HfZnO$_3$ in R3c by GGA-PBEsol → calculated band gap 3.56 eV